Computed values

Within PBEsol, cubic TaCoNiAl (110) (#216) (d_slab = 4.2 Å) is found to have a workfunction of 4.64 eV.

tetragonal NiAgCu2 (100) (#139) (d_slab = 3.7 Å) was studied in r2SCAN+rVV10 (remark: doubtful), where its workfunction equals 4.55 eV.

tetragonal RuIr2NiAl4 (110) (#99) (d_slab = 8.4 Å) was studied in r2SCAN+rVV10, where its workfunction equals 5.00 eV.

monoclinic ordered Hf0.5Ti0.5N (100) (#12) (d_slab = 4.6 Å) was studied in LDA, where its workfunction equals 3.70 eV.

Within HSE06, rhombohedral Zr2ZnN (11-20) (#166) (d_slab = 8.1 Å) is found to have a workfunction of 3.09 eV.

Within PBEsol, rhombohedral BaCa6 (10-10) (#148) (d_slab = 9.5 Å) is found to have a workfunction of 2.70 eV.

Within HSE06, the (110) surface of CuGaGe (F-43m) (4.1 Å film) is found to have a workfunction of 4.48 eV.

S-site I (I_{S}) (site 1 of 2) in a sheet of Mo2S2SeTe (1 out of 12) was studied in TASK (remark: doubtful), where its workfunction equals 3.39 eV.